{"compound": "Ge dangling bond (backed by two Si and one Ge) with added OH near the interface of SiO2 on relaxed Si0.75Ge0.25(001)", "system": "0.9 Å from interface 1 on the Si0.75Ge0.25 side", "method": "r²SCAN", "remark": "one site in one model; the site was built around H, so may be tight; a lower structure may be missing; not checked against measurements", "E_bind (>0 = bound) relative to free OH•, charge 0 before and after [eV]": 3.99, "E_bind (> 0 for bound) with respect to free OH•, EF at VBM(Si0.75Ge0.25) [eV]": 3.99, "Eb relative to an isolated OH radical (positive if bound), EF at midgap of Si0.75Ge0.25 [eV]": 3.91, "binding energy of OH (positive for bound) referenced to the free OH radical, EF at the conduction-band minimum of Si0.75Ge0.25 [eV]": 3.58}